compound  space group  functional  theoretical band gap [eV]
SrZrN2  R-3m  HSE  1.17